Computed values

zero-bias MIM junction of FE ZrO2(001) (Pca2_1) with W(110) on both sides, 8 cation planes thick, bcc W strained to fit the film, abrupt single-domain model, polarization counted from cubic fluorite, with 1/2 N added for each outermost cation at its top interface, polarized toward the top interface
functional: PBEsol with a finer k-mesh on r²SCAN+rVV10 geometries
remark: not checked against measurements; includes any change in the interface's reconstruction
energy of the N-enriched interface relative to the stoichiometric one (N2 reservoir at 0 K, no corrections): -2.09 eV per N added

orthorhombic (Pca2_1) ZrO2(001) ferroelectric capacitor with Ti-terminated TiN(111) electrodes at zero bias, 8 cation planes thick, rock-salt TiN strained to fit the film, abrupt single-domain model, polarization counted from cubic fluorite, with 1/2 N added for each outermost cation at its top interface, polarized toward the top interface
functional: PBEsol with a finer k-mesh on r²SCAN+rVV10 geometries
remark: not checked against measurements; includes any change in the interface's reconstruction
energy of the N-enriched interface relative to the stoichiometric one (N2 reservoir at 0 K, no corrections): -3.84 eV per N added

zero-bias MIM junction of FE HfO2(001) (Pca2_1) with Mo(110) on both sides, 8 cation planes thick, bcc Mo strained to fit the film, abrupt single-domain model, polarization counted from cubic fluorite, with 1/2 N added for each outermost cation at its top interface, polarized toward the top interface
functional: r²SCAN+rVV10
remark: not checked against measurements; includes any change in the interface's reconstruction
energy of the N-enriched interface relative to the stoichiometric one (N2 reservoir at 0 K, no corrections): -2.20 eV per N added